Q: What does r²SCAN give for hexagonal Lu5Sn3 (space group #193)?
A: The net magnetic moment μ is 0.00 μB/atom.

Task: estimate the r²SCAN+rVV10 result for monoclinic Na3Sn2C16 (space group #12).
Answer: net magnetic moment μ 0.00 μB/atom

Task: estimate the GGA-PBE result for Cs2Cu2TiTe4 (space group P42/mcm).
Answer: net magnetic moment μ 0.00 μB/atom

Task: estimate the r²SCAN+rVV10 result for orthorhombic Cs3AuPbGe3 (space group #25).
Answer: net magnetic moment μ 0.00 μB/atom

Q: What does r²SCAN give for C36 ScFe2 (space group P63/mmc) (remark: the magnetic order is undecided)?
A: The net magnetic moment μ is 1.12 μB/atom.

Q: What does r²SCAN+rVV10 give for elpasolite Cs2LiLaCl6 (space group #225)?
A: The net magnetic moment μ is 0.00 μB/atom.

Task: estimate the r²SCAN+rVV10 result for monoclinic Sr2Mg(BO3)2 (space group #12).
Answer: net magnetic moment μ 0.00 μB/atom

Task: estimate the r²SCAN+U result for VO (space group R-3m).
Answer: net magnetic moment μ 0.00 μB/atom

Task: estimate the r²SCAN result for La4Au3Zn4Si3 (space group Amm2).
Answer: net magnetic moment μ 0.00 μB/atom

Task: estimate the r²SCAN result for rhombohedral FeCr3O6 (space group #146).
Answer: net magnetic moment μ 0.40 μB/atom

Task: estimate the PBE0 result for trigonal GdScWO6 (space group #150).
Answer: net magnetic moment μ 0.78 μB/atom

Task: estimate the GGA-PBEsol result for tetragonal TiV5As2 (space group #115).
Answer: net magnetic moment μ 0.00 μB/atom

Task: estimate the r²SCAN+D4 result for LiNb3Te6 (space group P-3m1).
Answer: net magnetic moment μ 0.00 μB/atom

Task: estimate the r²SCAN result for orthorhombic TiMnPt (space group #62).
Answer: net magnetic moment μ 1.05 μB/atom

Q: What does r²SCAN give for LaPtSb (space group P63/mmc)?
A: The net magnetic moment μ is 0.00 μB/atom.

Q: What does r²SCAN+U give for triclinic NiCrO3 (space group #2)?
A: The net magnetic moment μ is 0.00 μB/atom.